Computed values

Ag_n cluster (n = 3) on silylated α-cristobalite SiO2(101) (OSiMe3 coverage 2.4 nm⁻², OH coverage 2.4 nm⁻²), putative global minimum, unreacted with the surface
functional: rev-vdW-DF2
remark: the same calculation in r2SCAN+rVV10 missed its lab check; an atom lies within the surface; may include a change of the surface itself
island binding energy per atom with respect to well-separated adatoms (> 0 if bound): 0.88 eV
energy required to detach a single atom from the cluster onto the bare surface as an isolated adatom: 0.83 eV

otherwise H-covered Ge(001)-2×1, reaction PH2* + H* → PH* + H2(g) (elimination from an adsorbed fragment; the group's H leaves with the other site's H) at neighbouring atoms of two dimers in one row (Ge-PH2 and Ge-H), 2.56 nm² cell
functional: HSE06-D3(BJ)//r2SCAN+rVV10
remark: not checked against measurements; the path's product lies well above the lowest
reaction energy ΔEr to the isolated products: 2.13 eV